DFT (r2SCAN) run on NiPb₄S₄ in P4̄3m, cubic finished: net moment = 0.00 μB/atom